DFT results

Calculations on a vacancy of O at the 180° domain wall on (010) in polar orthorhombic (Pca21) HfO2 (with the tetragonal pattern kept and the polar layers in register, charge +2, defect at (0.25, 0.75, 0.25) of the non-polar parent's cell, 3-fold O site, one defect per 106 Å² of wall) with r²SCAN on r²SCAN+rVV10 geometries (remark: not checked against measurements; uncorrected for its images' field, which can attract the wall) yield an absolute value of the defect energy difference between the two domains of 0.013 eV.